DFT results

formula  functional  remark  result
one calcium atom on an unsupported 1H-WSe₂ monolayer with two neighbouring selenium vacancies on the upper side  r2SCAN+rVV10  not checked against measurements; assumes that the spin changes freely  barrier to pass through the sheet from where it lands (from above) 5.10 eV; barrier to pass through the sheet from where it lands (from below) 3.82 eV
one Y atom on free-standing monolayer h-BN with a 21.8° tilt boundary of pentagons and heptagons, with N-N bonds  RPBE on r2SCAN+rVV10 geometries  not checked against measurements; a trap on the path costs more to leave; from below, a trap on the path costs more to leave; the highest hop lies on one face, not in the crossing  barrier to pass through the sheet from where it lands (from above) 0.50 eV; barrier to pass through the sheet from where it lands (from below) 0.94 eV
single Cs atom on free-standing ML h-BN with an N-rich 5-7 tilt grain boundary (N-N bonds, misorientation 21.8°)  r2SCAN+rVV10  not checked against measurements; from below, a trap on the path costs more to leave  barrier to pass through the sheet from where it lands (from above) 9.60 eV; barrier to pass through the sheet from where it lands (from below) 9.59 eV
Ca single atom on defective free-standing 1H-MoTe₂ monolayer with one missing Mo atom  RPBE on r2SCAN+rVV10 geometries  not checked against measurements; a trap on the path costs more to leave; leaving the opening costs more  barrier to pass through the sheet from where it lands 0.76 eV
one Br atom on free-standing graphene with a six-atom hole (one ring) whose 6 rim atoms are replaced by N  rev-vdW-DF2 on r2SCAN+rVV10 geometries  r2SCAN+rVV10 missed the one such barrier measured; partly strain, at r2SCAN+rVV10's lattice constant  barrier to pass through the sheet from where it lands 0.38 eV; energy relative to the free atom (at the transition state for passing through) -0.24 eV; energy relative to ½ Br2 (at the transition state for passing through) 1.00 eV; energy relative to an adatom on the pristine sheet (at the transition state for passing through) 0.62 eV
one Zr atom on a free-standing octahedral (1T) PtS₂ monolayer missing one S atom from its upper face  rev-vdW-DF2 on r2SCAN+rVV10 geometries  not checked against measurements; a trap on the path costs more to leave; from below, a trap on the path costs more to leave; assumes that the spin changes freely  barrier to pass through the sheet from where it lands (from above) 2.61 eV; barrier to pass through the sheet from where it lands (from below) 0.24 eV
single Si atom on a pristine freestanding 1H-WS₂ monolayer  r2SCAN+rVV10  r2SCAN+rVV10 missed the one such barrier measured; bonds of the sheet break open; the atom probably desorbs more easily than it passes; assumes that the spin changes freely  barrier to pass through the sheet from where it lands 3.28 eV
individual Cs atom on a free-standing 1H-WSe₂ membrane with a hole of one W atom and the six Se atoms bonded to it  r2SCAN+rVV10  not checked against measurements; the empty opening is metastable; leaving the opening costs more  barrier to pass through the sheet from where it lands 1.32 eV
one Pb atom on free-standing monolayer h-BN with a four-atom hole (one N and its three neighbours) whose 6 rim atoms each carry one H  HSE06+rVV10 on r2SCAN+rVV10 geometries  not checked against measurements; assumes that the spin changes freely  barrier to pass through the sheet from where it lands 1.94 eV
one Cd atom on free-standing monolayer 1T-PtSe2 with one Pt vacancy  HSE06+rVV10 on r2SCAN+rVV10 geometries  not checked against measurements; may not be converged; a trap on the path costs more to leave; from below, a trap on the path costs more to leave; leaving the opening costs more; this method shows no barrier at that structure  barrier to pass through the sheet from where it lands (from above) -0.16 eV
isolated Pd atom on free-standing monolayer 1H-MoS₂ stretched biaxially by 4%, with two closest-spaced S vacancies on opposite faces  HSE06+rVV10 on r2SCAN+rVV10 geometries  not checked against measurements; assumes that the spin changes freely; leaving the opening costs more  barrier to pass through the sheet from where it lands 0.94 eV
one bromine atom on free-standing monolayer hexagonal BN with a four-atom pore made by removing one N and its three neighbours  HSE06-D3(BJ) on r2SCAN+rVV10 geometries  r2SCAN+rVV10 missed the one such barrier measured; bonds of the sheet break open; the top is no saddle, but the path's highest minimum; a trap on the path costs more to leave; only between two bound sites, not for getting free; leaving the opening costs more; partly strain, at r2SCAN+rVV10's lattice constant  barrier to pass through the sheet from where it lands 0.00 eV
one Cs atom on a free-standing octahedral (1T) HfSe₂ monolayer missing one Se atom from its upper face  RPBE on r2SCAN+rVV10 geometries  not checked against measurements; may not be converged  barrier to pass through the sheet from where it lands (from above) 5.70 eV; barrier to pass through the sheet from where it lands (from below) 5.71 eV
single H atom on a pristine freestanding 1H-WS₂ monolayer  r2SCAN+rVV10  r2SCAN+rVV10 missed the one such barrier measured; bonds of the sheet break open; the atom probably desorbs more easily than it passes  barrier to pass through the sheet from where it lands 1.01 eV
Cd adatom on free-standing h-BN monolayer containing a four-atom nanopore (one N and its three nearest neighbours) with O in place of its 6 rim atoms  HSE06+rVV10 on r2SCAN+rVV10 geometries  not checked against measurements  barrier to pass through the sheet from where it lands 1.83 eV
lone zirconium atom on a free-standing one-layer 1H-MoTe₂ membrane with one missing Te atom in the top face  HSE06+rVV10 on r2SCAN+rVV10 geometries  not checked against measurements; from below, a trap on the path costs more to leave; leaving the opening costs more  barrier to pass through the sheet from where it lands (from above) 4.13 eV; barrier to pass through the sheet from where it lands (from below) 0.12 eV
Nb/InSe monolayer with one upper-face Se monovacancy (one Nb atom, no substrate)  RPBE on r2SCAN+rVV10 geometries  not checked against measurements; a trap on the path costs more to leave; from below, a trap on the path costs more to leave; the highest hop lies on one face, not in the crossing; assumes that the spin changes freely; this method shows no barrier at that structure  barrier to pass through the sheet from where it lands (from below) -0.01 eV
one B atom on free-standing monolayer h-BN with a four-atom hole (one N and its three neighbours) whose 6 rim atoms each carry one H  r2SCAN+rVV10  r2SCAN+rVV10 missed the one such barrier measured; the atom falls into the opening, which then holds it; a hop in from further out wasn't calculated; leaving the opening costs more; changing places with one of the sheet's atoms may be far easier  barrier to pass through the sheet from where it lands 0.00 eV
one F atom on free-standing graphene with a divacancy whose 4 rim atoms each carry one H  r2SCAN+rVV10  r2SCAN+rVV10 missed the one such barrier measured; the highest hop lies on one face, not in the crossing  barrier to pass through the sheet from where it lands 1.91 eV; energy relative to the free atom (at the transition state for passing through) -0.64 eV; energy relative to ½ F2 (at the transition state for passing through) 0.20 eV; energy relative to an adatom on the pristine sheet (at the transition state for passing through) 0.87 eV
one Au atom on free-standing monolayer 1H-MoSe2 with two neighbouring empty Se columns  RPBE on r2SCAN+rVV10 geometries  not checked against measurements; leaving the opening costs more  barrier to pass through the sheet from where it lands 1.08 eV
single In adatom on free-standing pristine graphene under 6% biaxial tensile strain  rev-vdW-DF2 on r2SCAN+rVV10 geometries  not checked against measurements  barrier to pass through the sheet from where it lands 9.19 eV
lone Cs atom on a free-standing 1H-MoS₂ sheet, one layer thick, with Re substituting for one Mo  rev-vdW-DF2 on r2SCAN+rVV10 geometries  not checked against measurements; assumes that the spin changes freely  barrier to pass through the sheet from where it lands 12.89 eV; barrier to pass through the sheet from its deepest site 12.93 eV
one Br guest atom on free-standing monolayer 1H-WS₂ with a top-and-bottom pair of V_S (closest possible)  r2SCAN+rVV10  r2SCAN+rVV10 missed the one such barrier measured; bonds of the sheet break open; new bonds form within the sheet; an electronic state is unsure; the atom probably desorbs more easily than it passes  barrier to pass through the sheet from where it lands 4.74 eV
one Re atom on free-standing single-layer 1H-MoS₂ with 3 vacant S columns around one ring  HSE06+rVV10 on r2SCAN+rVV10 geometries  not checked against measurements; a trap on the path costs more to leave; leaving the opening costs more  barrier to pass through the sheet from where it lands 0.89 eV
lone rhenium atom on a free-standing one-layer 1H-WSe₂ membrane with one missing Se atom in the top face  rev-vdW-DF2 on r2SCAN+rVV10 geometries  not checked against measurements; from below, a trap on the path costs more to leave; assumes that the spin changes freely; leaving the opening costs more  barrier to pass through the sheet from where it lands (from above) 2.25 eV; barrier to pass through the sheet from where it lands (from below) 0.78 eV
one B guest atom on free-standing monolayer 1H-MoS₂ with a top-and-bottom pair of V_S (closest possible)  rev-vdW-DF2 on r2SCAN+rVV10 geometries  r2SCAN+rVV10 missed the one such barrier measured; bonds of the sheet break open; only between two bound sites, not for getting free; leaving the opening costs more; partly strain, at r2SCAN+rVV10's lattice constant  barrier to pass through the sheet from where it lands 0.69 eV
Zr/InSe monolayer with one upper-face Se monovacancy (one Zr atom, no substrate)  r2SCAN+rVV10  not checked against measurements; from below, a trap on the path costs more to leave; leaving the opening costs more  barrier to pass through the sheet from where it lands (from above) 0.81 eV; barrier to pass through the sheet from where it lands (from below) 0.67 eV
Cd/GaSe monolayer with one upper-face Se monovacancy (one Cd atom, no substrate)  HSE06+rVV10 on r2SCAN+rVV10 geometries  not checked against measurements  barrier to pass through the sheet from where it lands (from above) 1.64 eV; barrier to pass through the sheet from where it lands (from below) 1.47 eV
one Pb atom on suspended single-layer 1T-HfS₂ with a closest-spaced pair of V_S, one per face  HSE06+rVV10 on r2SCAN+rVV10 geometries  not checked against measurements; assumes that the spin changes freely  barrier to pass through the sheet from where it lands 0.91 eV
one Ta atom on free-standing monolayer 1H-MoS2 with two S vacancies, one in each face and as close as they can be, at 4% biaxial tension  HSE06+rVV10 on r2SCAN+rVV10 geometries  not checked against measurements; leaving the opening costs more  barrier to pass through the sheet from where it lands 1.57 eV
one Cl atom on free-standing graphene with a divacancy whose 4 rim atoms are replaced by N and O in turn  r2SCAN+rVV10  r2SCAN+rVV10 missed the one such barrier measured; bonds of the sheet break open; the atom probably desorbs more easily than it passes  barrier to pass through the sheet from where it lands 2.79 eV
single Ga atom on free-standing 1H-MoS₂ monolayer with a double O_S substitution at one S column  r2SCAN+rVV10  not checked against measurements  barrier to pass through the sheet from where it lands 4.95 eV